Calculated properties

According to r²SCAN, the (001) surface of Li4Ni3Ti3O7(TeO6)(TeO3) (#8) (remark: may be polar) has a surface energy σ of 0.86 J/m^2.
At the HSE level, ordered Hg0.2Cd0.8S (#160) shows a calculated band gap of 1.50 eV.
According to r²SCAN, Ra2Ge(100) surface (#62) has a surface energy σ of 0.48 J/m^2.
According to HSE, Cs2CdSnTe4 (I-4) has a calculated band gap of 1.80 eV.
According to r²SCAN, RbCuPdSe5 (#11) has a r2SCAN Boltzmann-transport lattice thermal conductivity κl along the best-conducting direction at 300 K of 1.31 W/(m K).
At the r²SCAN level, LiZrIn6(100) surface (#123) shows a work function of 4.14 eV.
At the r²SCAN+rVV10 level, Tl6TeO12 (#148) shows a net magnetic moment μ of 0.00 μB/atom.
According to r²SCAN, the (010) surface of high-temperature clinoenstatite (MgSiO3) (#15) has a surface energy σ of 1.27 J/m^2.